DFT results

r2SCAN+rVV10 predicts that cubic scandium zinc oxide (Sc2Zn2O) in Fd-3m, #227 has a highest ⁴⁵Sc NQR frequency of 14.83 MHz.